Computed values

NaRuO3 (R-3) | HSE06 hybrid DFT | volume per atom: 12 Å³/atom